* NbRe (space group Cmmm): PBEsol E_form -0.15 eV per atom
* Ni16ZrTi7O32 (space group P-43m): HSE06 E_form -2.24 eV per atom
* Cs3Ta(O2)4 (space group I-42m): HSE06 E_form -1.43 eV per atom
* orthorhombic BaMgSi (space group #62): r2SCAN+rVV10 E_form -0.44 eV per atom